Simulation summary

HSE06-D3(BJ)//r²SCAN+rVV10 with a ωB97M-V cluster correction run on α-cristobalite SiO₂(101) with a single-silanol density of 4.9 nm⁻², reaction O-H* + O-Sn(NMe2)3* → (O)2Sn(NMe2)2* + HNMe2 (later ligand exchange; following O-H* + Sn(NMe2)4 → O-Sn(NMe2)3* + HNMe2; the grafted Sn is bonded to one O of the surface), periodic cell with a 1.63 nm² cross section (remark: r2SCAN+rVV10 missed its lab check on barriers; a higher saddle may lie on the way; the saddle covers only a later part of the step; the saddle covers only part of the step) finished: reverse activation energy relative to the adsorbed products = 0.38 eV